Computed values

Compound & Symmetry & Theory & Plasma frequency [eV] & Rms Fermi velocity [×10⁵ m/s] & Resistivity times mean free path [×10⁻¹⁶ Ω m²] & Lowest plasma frequency [eV] & Highest plasma frequency [eV] & Resistivity times mean free path along best axis [×10⁻¹⁶ Ω m²] \\
\hline
monoclinic TaWTe4 & Cm & r2SCAN+rVV10 & 2.44 & 3.94 & 35.2 & 1.34 & 3.39 & 20.6 \\
monoclinic SrSbAs & P21/m & r2SCAN+rVV10 & 2.88 & 5.89 & 38.3 & 1.28 & 4.01 & 22.9 \\